We ran r²SCAN+rVV10 on a free-standing (11-20) film of 6 cation layers cut from α (corundum, R-3c) Al2O3 (indexed on a 4.8 × 4.8 × 13.0 Å cell, with 1 × (O replaced by 2 Cl) on each face per 36 Å² cell) (remark: not checked against measurements; the k-mesh can miss a band edge) and found that its VBM depth below the mean vacuum level of the two faces is 7.54 eV, its χ (mean of both faces) is 2.07 eV and its calculated E<sub>g</sub> (counting any surface states) is 5.47 eV.

When a free-standing (010)-oriented film of polar orthorhombic HfO<sub>2</sub> (Pmn21, 6 cation layers thick) (2 adsorbed H<sub>2</sub>O per face per 26 Å² surface unit cell, indices based on a 3.4 × 5.1 × 3.8 Å unit cell) is calculated with one-shot HSE06 on r²SCAN+rVV10 orbitals and geometries (remark: not checked against measurements; sensitive to the arrangement of H; the k-mesh can miss a band edge), the VBM depth below the mean vacuum level of the two faces is 7.25 eV, the χ (mean of both faces) is 1.17 eV and the calculated E<sub>g</sub> (counting any surface states) is 6.09 eV.

We ran one-shot HSE06 on r²SCAN+rVV10 orbitals and geometries on a polar o-phase (Pca21) HfO<sub>2</sub> (111) film with 6 layers of metal ions and vacuum on both sides (polar axis c, OH⁻ and H⁺ added on the positive and negative faces (1 × each), co-doped 2 La for Hf and 1 O vacancy per 45 Å² cell, dopants in the negative face's top cation layer) (remark: not checked against measurements; includes a lasting rearrangement of the host; sensitive to the arrangement of H; the k-mesh can miss a band edge) and found that its ionisation energy E<sub>I</sub> on the P+ side is 7.28 eV, its IP (P⁻ surface) is 6.05 eV, its EA of the positively polarized surface is 2.06 eV, its P− surface electron affinity is 0.84 eV and its calculated E<sub>g</sub> (counting any surface states) is 5.22 eV.

We ran one-shot HSE06 on r²SCAN+rVV10 orbitals and geometries on a polar o-phase (Pca21) ZrO<sub>2</sub> (001) film with 6 layers of metal ions and vacuum on both sides (polarization axis c, 1×2 in-plane supercell with 2 OH⁻ bound to the positively poled face and 2 H⁺ to the negatively poled face, 1 Ce replacing Zr per 53 Å² in the latter's outermost cation layer) (remark: not checked against measurements; sensitive to the arrangement of H; the k-mesh can miss a band edge) and found that its ionisation energy E<sub>I</sub> on the P+ side is 7.43 eV, its IP (P⁻ surface) is 7.08 eV, its EA of the positively polarized surface is 2.77 eV, its P− surface electron affinity is 2.43 eV and its calculated E<sub>g</sub> (counting any surface states) is 4.66 eV.

When a free-standing ZrO<sub>2</sub> slab (parent phase: tetragonal P42/nmc, orientation: (101), cation layers: 6) (clean film indexed on a 3.6 × 3.6 × 5.2 Å cell, 1 Hf_Zr per 45 Å² surface supercell, dopants in the outer cation layer) is calculated with one-shot HSE06 on r²SCAN+rVV10 orbitals and geometries (remark: not checked against measurements; the k-mesh can miss a band edge), the ionization energy of the surface near the dopants is 7.86 eV, the energy from the valence band maximum to the vacuum level at the far face is 7.82 eV, the EA (surface nearest the dopants) is 2.48 eV, the EA (far face) is 2.44 eV and the calculated E<sub>g</sub> (counting any surface states) is 5.38 eV.

When a slab model of the orthorhombic Pbcn ZrO<sub>2</sub> (010) surface (free-standing, 6 cation layers) (hkl relative to a 5.0 Å × 5.6 Å × 5.2 Å cell, unpassivated) is calculated with HSE06 on r²SCAN+rVV10 geometries (remark: not checked against measurements; the Pbcn crystal isn't quite a minimum; it may have no barrier to the lower form; only metastable; the k-mesh can miss a band edge), the VBM depth below the mean vacuum level of the two faces is 5.22 eV, the χ (mean of both faces) is 1.24 eV and the calculated E<sub>g</sub> (counting any surface states) is 3.98 eV.

When a free-standing (110) film of 4 cation layers cut from rutile (P42/mnm) GeO2 (2×1 cell, with 1 × (O replaced by 2 F) on each face per 36 Å² cell) is calculated with one-shot HSE06 on r²SCAN+rVV10 orbitals and geometries (remark: not checked against measurements; the k-mesh can miss a band edge), the VBM depth below the mean vacuum level of the two faces is 9.94 eV, the χ (mean of both faces) is 6.20 eV and the calculated E<sub>g</sub> (counting any surface states) is 3.75 eV.

When a suspended 6-cation-layer-thick TiO<sub>2</sub> membrane cut parallel to the (101) plane of anatase (I41/amd) (dopants in the second cation layer: 1 Hf for Ti in a bare 2×1 cell of 39 Å²) is calculated with r²SCAN+rVV10 (remark: not checked against measurements; the k-mesh can miss a band edge), the ionization energy of the surface near the dopants is 7.78 eV, the energy from the valence band maximum to the vacuum level at the far face is 7.69 eV, the EA (surface nearest the dopants) is 5.14 eV, the EA (far face) is 5.04 eV and the calculated E<sub>g</sub> (counting any surface states) is 2.64 eV.

We ran r²SCAN+rVV10 on a freestanding (110)-oriented rutile GeO<sub>2</sub> (P42/mnm) film 6 cation layers thick (p(2×1), clean surfaces, 2 Al on Ge sites plus 1 O vacancy per 36 Å², dopants one cation layer below the surface) (remark: not checked against measurements; the k-mesh can miss a band edge) and found that its ionization energy of the surface near the dopants is 5.98 eV, its energy from the valence band maximum to the vacuum level at the far face is 8.17 eV, its EA (surface nearest the dopants) is 5.28 eV, its EA (far face) is 7.47 eV and its calculated E<sub>g</sub> (counting any surface states) is 0.70 eV.

When an unsupported slab model of β-Ga<sub>2</sub>O<sub>3</sub>(100) built from 6 cation layers of the C2/m crystal (Miller indices w.r.t. a = 12.2, b = 3.0, c = 5.8 Å, 2 by 1 supercell, clean, 1 Sc_Ga per 35 Å², dopants in the middle of the film) is calculated with one-shot HSE06 on r²SCAN+rVV10 orbitals and geometries (remark: not checked against measurements; the k-mesh can miss a band edge), the E<sub>vac</sub> − E<sub>VBM</sub> at the surface with the higher E<sub>vac</sub> is 8.18 eV, the IP (surface with the lower vacuum level) is 8.03 eV, the electron affinity of the surface with the higher vacuum level is 4.19 eV, the electron affinity relative to the lower of the film's two vacuum levels is 4.03 eV and the calculated E<sub>g</sub> (counting any surface states) is 4.00 eV.

When a free-standing (001) film of 6 cation layers cut from brookite (Pbca) TiO2 (indexed on a 9.2 × 5.4 × 5.1 Å cell, with 1 × (O replaced by 2 Cl) on each face per 50 Å² cell) is calculated with r²SCAN+rVV10 (remark: not checked against measurements; the k-mesh can miss a band edge), the VBM depth below the mean vacuum level of the two faces is 8.54 eV, the χ (mean of both faces) is 5.76 eV and the calculated E<sub>g</sub> (counting any surface states) is 2.78 eV.

We ran HSE06 on r²SCAN+rVV10 geometries on the 8-cation-layer CeO<sub>2</sub>(110) slab (fluorite, Fm-3m) in vacuum (with 1 × (3 O → 2 N) substitution on each surface per 42 Å² cell) (remark: this method missed its lab check; the k-mesh can miss a band edge) and found that its mean bulk-based ionization potential (IP) of the top and bottom surfaces is 5.38 eV.

We ran r²SCAN+rVV10 on a substrate-free Hf<sub>0.5</sub>Zr<sub>0.5</sub>O<sub>2</sub> film 6 cation layers thick, cut parallel to the (111) plane of the monoclinic P21/c crystal (Hf and Zr in alternate planes, bare, doped with 1 Si for Hf per 49 Å² cell, dopants in the middle layers) (remark: not checked against measurements; the k-mesh can miss a band edge) and found that its E<sub>vac</sub> − E<sub>VBM</sub> at the surface with the higher E<sub>vac</sub> is 7.15 eV, its IP (surface with the lower vacuum level) is 6.71 eV, its electron affinity of the surface with the higher vacuum level is 3.23 eV, its electron affinity relative to the lower of the film's two vacuum levels is 2.79 eV and its calculated E<sub>g</sub> (counting any surface states) is 3.92 eV.

When a substrate-free HfO<sub>2</sub> film 6 cation layers thick, cut parallel to the (-111) plane of the monoclinic P21/c crystal (with 2 H2O taken up on each face, doped with 1 Al for Hf and 1 interstitial H per 44 Å² cell, dopants in the outermost cation layer) is calculated with r²SCAN+rVV10 (remark: not checked against measurements; sensitive to the arrangement of H; the k-mesh can miss a band edge), the ionization energy of the surface near the dopants is 6.05 eV, the energy from the valence band maximum to the vacuum level at the far face is 6.23 eV, the EA (surface nearest the dopants) is 1.73 eV, the EA (far face) is 1.91 eV and the calculated E<sub>g</sub> (counting any surface states) is 4.33 eV.

When a polar o-phase (Pca21) ZrO<sub>2</sub> (001) film with 6 layers of metal ions and vacuum on both sides (bulk P ∥ c, 1×2 cell, 2 × [OH⁻(ads) on the +P face, H⁺(ads) on the −P face] + 2 Ga_Zr + 1 V_O per 53 Å² cell, central layers doped) is calculated with r²SCAN+rVV10 (remark: not checked against measurements; the doped film is only metastable; sensitive to the arrangement of H; the k-mesh can miss a band edge), the ionisation energy E<sub>I</sub> on the P+ side is 6.06 eV, the IP (P⁻ surface) is 5.99 eV, the EA of the positively polarized surface is 2.65 eV, the P− surface electron affinity is 2.58 eV and the calculated E<sub>g</sub> (counting any surface states) is 3.41 eV.

When a free-standing (10-10) film of 6 cation layers cut from wurtzite (P63mc) ZnO (2×1 cell, bare, doped with 2 N for O and 1 O vacancy per 34 Å² cell, dopants in the second cation layer) is calculated with r²SCAN+rVV10 (remark: not checked against measurements; the k-mesh can miss a band edge), the ionization energy of the surface near the dopants is 5.30 eV, the energy from the valence band maximum to the vacuum level at the far face is 5.71 eV, the EA (surface nearest the dopants) is 4.61 eV, the EA (far face) is 5.02 eV and the calculated E<sub>g</sub> (counting any surface states) is 0.69 eV.

When a free-standing (101) film of 6 cation layers cut from anatase (I41/amd) TiO2 (2×1 cell, bare, doped with 1 Al for Ti and 1 interstitial H per 39 Å² cell, dopants in the middle layers) is calculated with r²SCAN+rVV10 (remark: not checked against measurements; the k-mesh can miss a band edge), the VBM depth below the mean vacuum level of the two faces is 7.69 eV, the χ (mean of both faces) is 4.99 eV and the calculated E<sub>g</sub> (counting any surface states) is 2.70 eV.